Compound & Symmetry & Method & Formation energy [eV/atom] \\
\hline
MgHg2ZnS4 & R3m & r²SCAN+rVV10 & -0.78 \\
HgBe3S2Se2 & Pmm2 & DFT (r2SCAN) & -0.81 \\
Ta$_2$Ru$_3$IrAl$_2$ & P4mm & DFT (PBEsol) & -0.64 \\
AuAgSn & P4/nmm & DFT (r2SCAN) & -0.07 \\